Simulation summary

We ran SOGGA11 on a neutral calcium-on-strontium antisite (Ca_Sr) in IrCa2Sr (Cmcm, orthorhombic) (24-atom cell) and found that its DOS near E_F (about ±0.4 eV) is 0.539 states/eV per atom.
We ran r²SCAN on ScTa2Al4 (I4/mmm) and found that its length of lattice vector a is 6.754 Å and its lattice constant c is 5.417 Å.
When InZn2AgSr (Imm2, orthorhombic) is calculated with MACE-MPA-0 (machine-learned potential), the ΔH_f is -0.25 eV/atom.
We ran r2SCAN+D3(BJ)-ATM on HfNb2N3 (P-6m2) and found that its DOS near E_F (about ±0.4 eV) is 0.276 states/eV per atom.
We ran PBEsol on GaNi9Sr2 (Cmmm, orthorhombic) and found that its length of lattice vector a is 4.997 Å, its lattice parameter b is 8.682 Å and its lattice constant c is 7.793 Å.
When a neutral fluorine vacancy (Vac_F) (site 2 of 3) in VZnF5 (C2/c, monoclinic) (28-atom cell) is calculated with r²SCAN, the net spin magnetization integrated over the cell is 9 Bohr magnetons and the largest single-site spin moment (m_max) is 2.167 Bohr magnetons.
We ran r2SCAN+rVV10 on CoCr2B2 (P4/mbm, tetragonal) and found that its DOS near E_F (about ±0.4 eV) is 0.567 states/eV per atom, its spin polarization near E_F is 41.58 % and its largest single-site spin moment (m_max) is 1.717 Bohr magnetons.
When a platinum atom occupying a nickel lattice site (Pt_Ni) in a sheet of NiSn2F6 (1 in 4) is calculated with HSE06, the electron affinity χ is 3.98 eV.
We ran PBEsol on a neutral tin vacancy (V_Sn) (site 5 of 5) in ordered Sn0.3125Ge0.5625Si0.125 (Cm, monoclinic) (48-atom cell, from the pure elements) (remark: doubtful: it relaxed to a cell whose proportions differ from the given one's by over 8%) and found that its formation energy is 1.88 eV.
When a niobium atom occupying a tantalum lattice site (Nb_Ta) in ScSiGeTaO8 (I-4m2, tetragonal) (1 in 4) is calculated with PBEsol, the energy of substitution is 0.64 eV.
We ran SevenNet-l3i5 (machine-learned potential) on K3Ba6Bi2SbO3 (C2/m) and found that its bulk elastic modulus is 36 GPa.
When Ag5Pd4 (C2/m, monoclinic) is calculated with BLYP, the DOS near E_F (about ±0.4 eV) is 0.427 states/eV per atom.
We ran HSE06 on the MoCsO3(110) surface (P21/m, monoclinic) (8.0 Å film) and found that its computed bandgap is 2.65 eV.
When Te substituting for Bi (site 2 of 2) in LaY5Bi6 (C2/m) (1 in 18) is calculated with PET-OMat-S (machine-learned potential), the energy of substitution is -1.23 eV.
We ran WC on the ordered CdS0.5Te0.5(11-20) surface (R3m, rhombohedral) (6.5 Å film) and found that its ionization energy is 5.46 eV.
When PdNi3Mn4 (I4/mmm, tetragonal) is calculated with PBEsol, the average volume per atom is 12.6 Å³/atom.
We ran PBEsol on the beta1-trinickel silicide(311) surface (4.2 Å film) and found that its work function Φ is 4.98 eV.
When Sr3PSb (Pmmn, orthorhombic) is calculated with PET-MAD-S 1.6+D3(BJ) (machine-learned potential), the VRH shear modulus G is 24.42 GPa, the Young's modulus (Voigt–Reuss–Hill average) is 60.28 GPa, the Γ-point frequency of the computational cell's topmost phonon branch is 234.3 cm^-1, the VRH Poisson's ratio is 0.234, the polycrystalline longitudinal sound velocity is 4.142 km/s and the v_t (polycrystal) is 2.440 km/s.
We ran PBEsol on a vanadium atom occupying a cadmium lattice site in cinnabar-type cadmium(II) telluride (1 in 12) and found that its computed HOMO-LUMO gap is 0.058 eV.
When the BaSF(100) surface (C2/m, monoclinic) (5.9 Å film) is calculated with HSE06, the electron affinity χ is 1.12 eV.
When the Sn2AgPdLa(100) surface (P4/nmm, tetragonal) (6.8 Å film) is calculated with PBEsol, the DOS near E_F (about ±0.2 eV) is 0.853 states/eV per atom.
When In4Pd3Pt (R-3m, rhombohedral) is calculated with LDA, the DOS near E_F (about ±0.4 eV) is 0.378 states/eV per atom.
We ran HSE06 on Zn2AuTa (Cmmm, orthorhombic) and found that its average volume per atom is 16.0 Å³/atom.
When a neutral Fe vacancy (next to 4 Fe, 4 Ni and 4 Pt) in MnFe2PtNi2 (P4mm) (54-atom cell, from the pure elements) is calculated with vdW-DF2 (remark: not the ground state; doubtful: it includes the strain energy of another functional's geometry), the formation energy is 0.61 eV.
We ran HSE06 on the (11-20) surface of MgTiN2 (R-3m) (13.5 Å film) and found that its computed bandgap is 1.65 eV.
We ran MS-B86bl on a tungsten atom occupying a silicon lattice site (W_Si) in ditantalum silicide (Ta2Si) (I4/mcm, tetragonal) (1 in 8) (remark: doubtful: it includes the strain energy of another functional's geometry) and found that its energy of substitution is 3.05 eV.
We ran r²SCAN on La2ZrScBiSb (Imm2) and found that its bulk elastic modulus is 66 GPa.
We ran PBEsol on a neutral gold vacancy (V_Au) (site 2 of 5) in AgAu5 (Amm2, orthorhombic) (36-atom cell) and found that its DOS near E_F (about ±0.4 eV) is 0.311 states/eV per atom.
When a neutral magnesium vacancy (Vac_Mg) (site 1 of 3) in VMg5O6 (C2/m, monoclinic) (36-atom cell, from the pure elements) is calculated with r²SCAN (remark: doubtful), the formation energy is 2.12 eV.
We ran PBEsol on AlGa2Hf2 (Fdd2, orthorhombic) and found that its bulk elastic modulus is 129 GPa.
We ran optB86b-vdW on a chromium atom occupying a molybdenum lattice site (Cr_Mo) in MoSr2O5 (C2/m, monoclinic) (1 in 4) and found that its computed widest gap in the density of states around E_F is 1.413 eV and its computed HOMO-LUMO gap is 1.413 eV.
When Ni3PtCo3Fe (P2/m, monoclinic) is calculated with optPBE-vdW, the DOS near E_F (about ±0.4 eV) is 1.137 states/eV per atom, the spin polarization near E_F is -51.63 % and the largest single-site spin moment (m_max) is 2.658 Bohr magnetons.